formula & space group & case & method & reaction energy for hydrolysis to PH₃ [eV per H₂O] \\
\hline
AlGaAsP & R3m & anion: P & r²SCAN+rVV10 & -1.91 \\